Task: estimate the r2SCAN result for tetragonal AlPt<sub>2</sub>Li<sub>4</sub>Ge (space group #115).
Answer: computed band gap in the presence of spin-orbit coupling 0.00 eV

Q: What does r2SCAN give for triclinic AlAg<sub>2</sub>BaF<sub>8</sub> (space group #2)?
A: The C<sub>24</sub> is 15.0 GPa, the C<sub>25</sub> is 1.1 GPa, the C<sub>26</sub> is -11.1 GPa, the C<sub>34</sub> is 16.5 GPa, the C<sub>35</sub> is -1.0 GPa and the C<sub>36</sub> is -4.1 GPa.

Task: estimate the r2SCAN result for monoclinic Fe<sub>2</sub>SbTe<sub>3</sub> (space group #6).
Answer: n(Fe 3d) per atom summed over filled states 7.0, occupied Fe 3d band center relative to the Fermi level -1.93 eV, n(Sb 5s) per atom summed over filled states 1.7, occupied Sb 5s band center relative to the Fermi level -9.65 eV, n(Sb 5p) per atom summed over filled states 3.3 and occupied Sb 5p band center relative to the Fermi level -3.51 eV

Q: What does r2SCAN+rVV10 give for orthorhombic AlCaCsTe<sub>3</sub> (space group #63)?
A: The computed E<sub>gap</sub> is 1.66 eV.

Q: What does r2SCAN give for Ta4NiIr (space group I422) (remark: metallic, and in good metals electrons carry most of the heat)?
A: The K/G is 2.92, the longitudinal sound velocity v<sub>L</sub> is 4.65 km s⁻¹, the shear sound velocity is 2.26 km s⁻¹, the Debye velocity is 2.54 km s⁻¹, the T<sub>D</sub> is 297 K and the minimum lattice thermal conductivity is 0.79 W/mK.

Task: estimate the r2SCAN result for monoclinic ZrSr<sub>3</sub>Na<sub>2</sub>O<sub>6</sub> (space group #12).
Answer: average net Bader charge per Na atom 0.86 e, average net Bader charge per Sr atom 1.52 e, average net Bader charge per Zr atom 2.59 e and average net Bader charge per O atom -1.48 e

Q: What does r2SCAN give for orthorhombic InPt<sub>2</sub>Sr<sub>6</sub> (space group #71)?
A: The net magnetization is 0.035 T and the spin polarization ratio at the Fermi level is -36 %.

Task: estimate the r2SCAN shifted to the HSE06 gap result for monoclinic SmPm<sub>2</sub>Li<sub>3</sub>S<sub>6</sub> (space group #12).
Answer: zero-frequency electronic refractive index 2.35, optical permittivity ε<sub>opt</sub> 5.52, refractive index n (λ = 589 nm) 2.48, birefringence Δn at long wavelengths 0.100, optical anisotropy Δn (589 nm) 0.119 and Abbe coefficient 13

Q: What does r2SCAN give for hexagonal Ga<sub>2</sub>Pt<sub>4</sub>HfSc (space group #187)?
A: The magnitude of the Hf quadrupole coupling constant is 960 MHz, the position of the highest-frequency peak in the hafnium NQR spectrum is 206 MHz, the electric field gradient V<sub>zz</sub> at Ga is 10.7 ×10²¹ V/m², the Ga quadrupolar asymmetry parameter η<sub>Q</sub> is 0.00, the magnitude of the Ga quadrupole coupling constant is 44.3 MHz and the position of the highest-frequency peak in the gallium NQR spectrum is 22.2 MHz.

Task: estimate the r2SCAN+rVV10 result for rhombohedral V<sub>2</sub>Ra<sub>3</sub>Se<sub>8</sub> (space group #166).
Answer: energy above the convex hull 4 meV per atom, cohesive energy (E<sub>coh</sub>) 4.30 eV per atom, D<sub>calc</sub> 5.90 g cm⁻³ and spin-orbit-corrected formation energy per atom -1.488 eV per atom

Task: estimate the r2SCAN result for YMg2AgAu4 (space group R-3m).
Answer: ħω_p (intraband, unscreened) 5.48 eV, smallest principal value of unscreened ħω_p 4.59 eV, plasmonic quality factor −ε<sub>1</sub>/ε<sub>2</sub> at 633 nm 1.1, solar energy absorption of an opaque layer 29 %, daylight transmission at 10 nm thickness 33 % and width of the photon-energy range with hyperbolic dispersion 0.00 eV

Q: What does r2SCAN give for monoclinic In<sub>2</sub>AgBa<sub>2</sub> (space group #12)?
A: The C<sub>44</sub> is 17.9 GPa, the C<sub>55</sub> is 12.2 GPa, the C<sub>66</sub> is 23.9 GPa, the C<sub>15</sub> is 1.2 GPa, the C<sub>25</sub> is 3.3 GPa and the C<sub>35</sub> is -6.5 GPa.

Q: What does HSE06 give for monoclinic PaLi<sub>2</sub>Na<sub>2</sub>S<sub>4</sub> (space group #12)?
A: The computed smallest direct band-gap energy E<sub>g</sub>,dir is 2.24 eV.

Task: estimate the HSE06 result for monoclinic VNaO<sub>2</sub>F<sub>2</sub> (space group #4).
Answer: computed smallest direct band-gap energy E<sub>g</sub>,dir 4.45 eV and computed band gap in the presence of spin-orbit coupling 3.86 eV

Task: estimate the r2SCAN+rVV10 result for orthorhombic Ni(IO<sub>3</sub>)<sub>2</sub>·2H<sub>2</sub>O (space group #61).
Answer: average net Bader charge per Ni atom 1.35 e, average net Bader charge per H atom 0.63 e, average net Bader charge per I atom 2.70 e and average net Bader charge per O atom -1.16 e

Q: What does r2SCAN give for rhombohedral Zn<sub>16</sub>PdY<sub>2</sub> (space group #160)?
A: The electric field gradient V<sub>zz</sub> at Pd is -0.50 ×10²¹ V/m², the Pd quadrupolar asymmetry parameter η<sub>Q</sub> is 0.00, the magnitude of the Pd quadrupole coupling constant is 7.94 MHz and the position of the highest-frequency peak in the palladium NQR spectrum is 2.38 MHz.